| Formula | Case | Functional | Remark | Isotropic ²⁷Al hyperfine coupling a [MHz] | Axial ²⁷Al hyperfine coupling b (A∥ = a + 2b) [MHz] |
|---|---|---|---|---|---|
| alpha-aluminum oxide | N(O)–N(O) pair, charge -1, spin 1/2, about C1 symmetry, nucleus: Al with 5 O at 1.87 to 2.01 Å and 1 N at 1.98 Å, 1.98 Å from the atom with the most spin | DD-PBE0 on HSE06 geometries | the isotropic part lacks core polarization | 3.06 | 2.64 |
| 2H-aluminum nitride | H(i)–N(i) pair, charge +1, spin 1/2, about C1 symmetry, nucleus: Al with 4 N at 1.85 to 1.87 Å, 1.85 Å from the atom with the most spin | HSE06 hybrid DFT | the isotropic part lacks core polarization | -23.5 | 0.54 |